At the PBEsol on r²SCAN+rVV10 geometries level, the 8-formula-unit SrTiO3 perovskite supercell with 1 Cd substituted for Sr (stress-free, space group C2, pseudocubic axes a ≤ b ≤ c) (remark: this method missed its lab check) shows an ε_∞,aa of 6.27, a b-axis optical permittivity of 6.27 and a high-frequency relative permittivity parallel to the c axis of 6.52.
According to optB88-vdW//rev-vdW-DF2, Al(N(CH3)2) adsorbed on Al-terminated Al3Ti(110) (remark: the same calculation in rev-vdW-DF2 missed its lab check) has a formation energy w.r.t. Al(s) + CH4(g) + NH3(g) + H2(g) of 0.85 eV.
At the CCSD(T)//PBE0-D3(BJ) level, the gas-phase reaction BiH2(nPr) → BiH + C3H8 (remark: not checked against measurements; spin-orbit coupling is treated only roughly) shows a ΔH_298K for the reaction of -21.7 kJ/mol.
According to HSE06 on r²SCAN+rVV10 geometries, Al/F co-doped ZrO2 (antipolar o-phase, Pbca, 3.12% Al on cation sites, 1.56% F on anion sites) (stress-free, Zr31AlO63F SQS supercell, one configuration) (remark: not checked against measurements) has a theoretical band gap (counting any defect levels) of 5.40 eV.
At the harmonic transition-state theory on r²SCAN+rVV10//rev-vdW-DF2 level, the cleavage of adsorbed N2H4 into 2 surface-bound NH2 fragments on the (111) surface of rhodium already carrying 1.9 acetylacetonate groups per square nanometer (1.57 nm² cell, acac: acetylacetonate) (remark: the same calculation in rev-vdW-DF2 missed its lab check on clean surfaces' barriers; any barrier to entering the layer is left out; the slab's lower magnetic state isn't used) shows a log10 of the unblocked reaction probability per gas-surface encounter at 300 °C (no blocking by the layer) of 0.0.
According to r²SCAN+rVV10, an isolated slab with 8 metal-atom layers built from bulk ferroelectric Pca21 Hf0.5Zr0.5O2 in the (011) orientation (polar axis c, Hf and Zr in alternate planes, with 1 × (O²⁻ added on the positive face and O²⁻ taken off on the negative face) per 37 Å² cell) (remark: not checked against measurements; it may have no barrier to the lower form; only metastable) has an avg. bond length (cation layer no. 1 from the +P surface) of 2.014 Å, an avg. bond length (cation layer no. 2 from the +P surface) of 2.119 Å, an avg. bond length (cation layer no. 3 from the +P surface) of 2.159 Å, an avg. bond length (cation layer no. 4 from the +P surface) of 2.161 Å, an avg. bond length (cation layer no. 5 from the +P surface) of 2.155 Å and an avg. bond length (cation layer no. 6 from the +P surface) of 2.131 Å.
According to PBEsol+SOC + Landauer transport, the fcc Ir Σ11 (113)[1-10] symmetric tilt GB with Ta at the boundary (substitutional at Ir site, 2.72 solute atoms/nm²) (remark: the same calculation in r2SCAN missed its lab check on pure metals' clean boundaries; may not be converged) has an additional specific resistance due to the solute of 0.154 fΩ m², an area-specific resistance of 0.482 fΩ m², a mean reflection coefficient for electrons of 48.3 % and an areal Landauer conductance of 1.001 ×10¹⁵ S/m².
At the DFT-r2SCAN level, (10-11) cleavage of hexagonal Be (space group P6_3/mmc) (cleaved between atomic layers spaced 1.43 Å apart) shows an unrelaxed separation energy at an opening displacement of 0.15 Å of 0.150 J m⁻², an unrelaxed separation energy at an opening displacement of 0.3 Å of 0.521 J m⁻², an unrelaxed separation energy at an opening displacement of 0.45 Å of 1.018 J m⁻², an unrelaxed separation energy at an opening displacement of 0.6 Å of 1.569 J m⁻², an unrelaxed separation energy at an opening displacement of 0.8 Å of 2.310 J m⁻² and an unrelaxed separation energy at an opening displacement of 1.05 Å of 3.017 J m⁻².
At the ωB97M-V//ωB97X-D3(BJ) level, the gas-phase dissociative electron attachment e⁻ + AgCl(PMe3) → AgCl⁻ + PMe3 (remark: not checked against measurements) shows a thermochemical onset at 0 K of 0.34 eV.
At the DFT-HSE06 level, Ge at an interstitial site in diamond cubic Si (space group Fd-3m) (charge +1, spin 1/2, about C3v symmetry, nucleus: Ge with 7 Si at 2.46 to 2.71 Å, part of the defect and with the most spin) (remark: this charge is never the stable one; probably depends on the cell's size) shows an atomic spin population (Voronoi partitioning) of 0.186 electrons, an atomic s spin population ρ_s (PAW sphere) of 0.004 electrons, a site-projected net spin of p character (PAW sphere) of 0.097 electrons and a d-projected spin magnetization within the atom's PAW sphere of 0.005 electrons.
According to ωB97M-V//ωB97X-D3(BJ), the gas-phase dissociation SiMe2(NMe2)2⁺ → SiMe2(NMe2)⁺ + NMe2 (remark: not checked against measurements) has a ΔE of dissociation at 0 K of 2.16 eV.
At the r²SCAN-D4//ωB97X-D3(BJ) level, the electron-attachment-induced fragmentation of vapor-phase B(GeH3)Cl2 into B(GeH3)Cl⁻ and neutral Cl (remark: not checked against measurements; a ground state's spin is unsure) shows a thermochemical onset at 0 K of 4.08 eV.
At the rev-vdW-DF2//r²SCAN+rVV10 level, the reaction O-Hf(OEt)3* + H2O → O-Hf(OH)(OEt)2* + EtOH (co-reactant's ligand exchange; following O-H* + Hf(OEt)4 → O-Hf(OEt)3* + EtOH; the grafted Hf is bonded to one O and one OH of the surface) on α-cristobalite SiO2(101) with 4.9 single Si-OH groups per nm² (lateral cell area of 1.63 nm²) (remark: not checked against measurements) shows an E_ads before reaction (negative = bound) of -0.79 eV, an E(separated products) − E(separated reactants) of 0.42 eV, an energy of reaction from isolated reactants to isolated products, at the best site identified of 0.11 eV, an energy of reaction from isolated reactants to adsorbed products, before any product desorbs of -0.63 eV and a desorption energy of the volatile product of 1.05 eV.
At the r²SCAN+rVV10//rev-vdW-DF2 level, the reaction Al(CH3CH(CH2)CH3)3* → Al(CH3CH(CH2)CH3)2* + CH3CH(CH2)CH3* on Al/Ni-terminated NiAl(110) precovered with 1.8 (Cp) per nm² (lateral cell area: 1.64 nm²) (remark: the same calculation in rev-vdW-DF2 missed its lab check on clean surfaces' barriers; an adsorbed state may be short-lived; the saddle has no imaginary mode on a rigid slab; getting through the layer probably has a higher barrier) shows a reaction barrier measured from the adsorbed reactant of 0.54 eV.
According to HISS, Ru at an interstitial site in monoclinic HfO2 (total spin moment of 0 μB in the 0 charge state and 1 μB in the -1 charge state, with a metastable structure in the -1 charge state) (remark: one charge is never the lowest (negative U); this method missed its lab check) has a (0/-) CTL above the VBM of 6.26 eV and a (0/-) CTL below the CBM of 0.31 eV.
At the RPBE level, F-decorated Σ3 (111)[1-10] STGB of BCC Mo (solute coverage 1.45 atoms/nm²) (remark: the same calculation in r2SCAN missed its lab check) shows a segregation energy at the most favorable segregation site, referenced to the lowest-energy bulk Mo site (negative means segregation is favorable) of -2.07 eV.
According to rev-vdW-DF2, CO on Al-terminated gamma-TiAl(110) (remark: this method missed its lab check on binding energies) has an adsorption Gibbs free energy ΔG_ads(T, p) at T = 200 °C and p = 10 Pa, harmonic approximation of -0.40 eV, an adsorption Gibbs free energy ΔG_ads(T, p) at T = 300 °C and p = 10 Pa, harmonic approximation of -0.15 eV and an adsorption Gibbs free energy ΔG_ads(T, p) at T = 400 °C and p = 10 Pa, harmonic approximation of 0.09 eV.
According to DFT-r2SCAN, Pt on a lattice site in cubic diamond (C) has a r_min(Pt–C), charge state q = +2 of 1.84 Å, an off-center displacement of Pt (charge state +2) of 0.02 Å, a r_min(Pt–C), charge state q = +1 of 1.84 Å, an off-center displacement of Pt (charge state +1) of 0.08 Å, a r_min(Pt–C), charge state q = 0 of 1.83 Å and an off-center displacement of Pt (charge state 0) of 0.21 Å.
At the r²SCAN+rVV10 level, a free-standing (101) film of 6 cation layers cut from rutile (P42/mnm) TiO2 (2×1 cell, with 2 HCl taken up on each face per 50 Å² cell) (remark: not checked against measurements) shows an average nearest-neighbour bond length in cation plane 1 counted inwards from the surface (mean of upper and lower faces) of 1.934 Å, an average nearest-neighbour bond length in cation plane 2 counted inwards from the surface (mean of upper and lower faces) of 1.942 Å and an average nearest-neighbour bond length in cation plane 3 counted inwards from the surface (mean of upper and lower faces) of 1.951 Å.
At the r²SCAN+rVV10 level, disilazane adsorbed on bare Cu(111) (molecular adsorption, coverage 1.14 nm⁻²) shows a surface deformation energy of 0.13 eV, an adsorbate preparation energy of 2.14 eV, an interaction energy of the deformed adsorbate and surface of -3.51 eV and a nonlocal vdW term of the adsorption energy of -0.57 eV.
According to rev-vdW-DF2//r²SCAN+rVV10, the removal of one surface atom as H2O(g) on structurally rearranged fluorine-bearing amorphous Al2O3 that has adsorbed 3.6 HF molecules per square nanometer (A = 1.11 nm² per surface cell) (remark: not checked against measurements; a rebuilt layer, which a real surface needn't reach; an upper bound; one patch of a glass that a learned potential made) has a removal energy of the most easily removed site found, with surface species providing any ligands of 1.56 eV.
According to DFT-r2SCAN, Cl on O's site next to a vacancy of O in monoclinic ZrO2 (space group P21/c) (in its lowest form at each charge) (remark: not checked against measurements) has a charge-state +2 relaxation volume, Fermi level pinned to the valence band edge of 1.7 Å³ and a relaxation volume (charge state +2, electron reservoir at the CBM) of 1.9 Å³.
At the r²SCAN+rVV10 with HSE06 band edges level, Zn at an interstitial site in α-GeTe (remark: a lower state may be missing; this method missed its lab check on levels) shows a zero-phonon transition energy for electron capture by the q = +1 defect of 0.48 eV and a Franck–Condon relaxation energy on electron trapping by the +1 charge state of 0.46 eV.
According to LDA on r²SCAN+rVV10 geometries, an orthorhombic (Pca2_1) Hf0.5Zr0.5O2(001) ferroelectric capacitor with Mo(110) electrodes at zero bias (8 cation planes thick, ordered alloy, bcc Mo strained to fit the film, abrupt single-domain model, polarization counted from cubic fluorite, with Ti in place of all the outermost cations at its top interface, polarized toward the top interface) (remark: not checked against measurements) has an electric field in the film perpendicular to the interfaces (positive in the polarisation direction) of 1.3 MV/cm.